First-principles data

Ca5LaCoGe5 (space group P21/m)
functional: DFT (r2SCAN)
elastic shear modulus: 34 GPa
Young's modulus of elasticity: 82 GPa

CsNi2Ge2 (space group I4/mmm)
functional: DFT (r2SCAN)
volumetric mass density: 5.72 g cm⁻³
cohesive energy per atom: 3.71 eV per atom
D(EF): 0.53 per eV per atom

Bi4GaGe4O14(AsO4) (space group P-1)
functional: r2SCANh
formation energy from the elements: -1.58 eV per atom

Li4CdGe2Te2Se5 (space group Cc)
functional: hybrid DFT (HSE06)
calculated electronic band gap: 2.58 eV